HISS run on SnCSi6 (#8) (remark: doubtful: the cell and its end members may not have kept one structure) finished: energy of mixing ΔE_mix (reference states: SnSi3 and CSi3, both in space group Cm) = 190.1 meV atom⁻¹